First-principles data

RuAl(110)/SiO$_2$(0001) coincidence interface (α-quartz, O-terminated), S on Ru site, solute replacing Ru, d = 2.4 Å from the interface plane, solute density 1/1.26 nm⁻², coincidence cell 10:6, twist 0°, ε(SiO$_2$) = 1.1%, -1%
functional: DFT (r2SCAN)
remark: not checked against measurements; an idealized interface, with no sites tried inside the SiO2; the partner has distorted; may not be fully relaxed; the host has moments that may be an artifact; the interface was relaxed in a higher electronic state
E$_{seg}$ vs. substitutional solute in bulk RuAl (E$_{seg}$ < 0: segregation favored): -2.73 eV

Al_Ru substitutional defect at the coincidence-site interface of RuAl(110) and TiN(111) with Ti termination of TiN, interface area per antisite atom 1.64 nm², commensurate at 13:21 surface cells, 11.3° twist, TiN strains 1.7% / -1.2%
functional: DFT (r2SCAN)
remark: not checked against measurements; an idealized interface, with no sites tried inside the TiN
min E$_{seg}$ vs. substitutional solute in bulk RuAl (E$_{seg}$ < 0: segregation favored): 0.03 eV

W substituting for Al at the coincidence interface of RuAl(110) with Si-terminated 3C-SiC(111), substituting on the most open Al site, one solute atom per 1.64 nm², matched at 13:20 surface cells, rotated by 16.1°, SiC strained by 0.8% and -1.3%
functional: DFT (r2SCAN)
remark: not checked against measurements; an idealized interface, with no sites tried inside the SiC; the host has moments that may be an artifact
E$_{seg}$ vs. substitutional solute in bulk RuAl (E$_{seg}$ < 0: segregation favored): 0.84 eV

Cu in place of an interfacial Ru atom in the RuAl(110)/Ti(0001) coincidence cell, solute coverage 1 atom per 1.26 nm², 10:18 coincidence cell, 5.3° rotation, Ti strained -2.2% and -4.2%
functional: RPBE
remark: not checked against measurements; an idealized interface, with no sites tried inside the Ti
min E$_{seg}$ vs. substitutional solute in bulk RuAl (E$_{seg}$ < 0: segregation favored): 0.07 eV